Compound & Space group & Case & Theory & Result \\
\hline
BeCdHgS$_{3}$(11$\bar{2}$0) slab & P3m1 & 3.9 Å thick film & HSE06 & average nearest-neighbor distance ⟨d$_{NN}$⟩ 2.243 Å; distance between the top and bottom atomic planes of the slab 2.637 Å; closest atom–atom distance 2.009 Å \\
Ca$_{2}$La$_{3}$Ir$_{2}$(110) slab & C2/m & 7.5 Å thick film & r²SCAN & average nearest-neighbor distance ⟨d$_{NN}$⟩ 2.792 Å; distance between the top and bottom atomic planes of the slab 6.074 Å; closest atom–atom distance 2.683 Å \\
Ir2Rh & P-3m1 & (10-10) surface, 9.3 Å film & r²SCAN & average nearest-neighbor distance ⟨d$_{NN}$⟩ 2.633 Å; distance between the top and bottom atomic planes of the slab 8.275 Å; closest atom–atom distance 2.604 Å \\
ScPtAgIn & - & (110) film, about 12 Å thick, with Hg for the outermost Ag & PBEsol & average nearest-neighbor distance ⟨d$_{NN}$⟩ 2.762 Å; vertical distance between the top and bottom atoms 10.72 Å; shortest interatomic distance between a substituted site and the remainder of the film 2.934 Å \\